First-principles data

α-alumina (R$\bar{3}$c), Ge$_{\mathrm{Al}}$–H$_{\mathrm{i}}$ center, charge -1, spin 1/2, about C3 symmetry, nucleus: Al with 6 O at 1.90 to 1.93 Å, 2.99 Å from the atom with the most spin by DD-PBE0 on HSE06 geometries → quadrupole coupling eQVzz/h of ²⁷Al 1.52 MHz, net spin on the atom (in its Voronoi cell) -0.002 electrons
wurtzite aluminum nitride (P6$_3$mc), V$_{\mathrm{Al}}$–V$_{\mathrm{N}}$ center, charge -1, spin 1/2, about Cs symmetry, nucleus: Al with 4 N at 1.88 to 1.90 Å, 3.02 Å from the atom with the most spin, mean of 2 alike by DFT-HSE06 → quadrupole coupling eQVzz/h of ²⁷Al -2.22 MHz, field-gradient asymmetry η 0.78, net spin on the atom (in its Voronoi cell) 0.002 electrons, net s spin on the atom (in its PAW sphere) 0.001 electrons, net p spin on the atom (in its PAW sphere) 0.001 electrons